At the r2SCAN meta-GGA level, Al on Zn's site next to interstitial H in ZnTe in F-43m (charge 0, C3v symmetry) shows a d(Al–H) at the defect (64-atom host supercell, 1 k-point) of 1.607 Å and a net spin magnetic moment of 0 μB.